At the DFT-r2SCAN level, Ag2GeS2Se (100) (Cc, monoclinic) shows a γ_surf of 0.15 J/m2.
At the r²SCAN+rVV10 level, CGaHf2 (10-10) (P63/mmc, hexagonal) shows a γ_surf of 2.21 J/m2.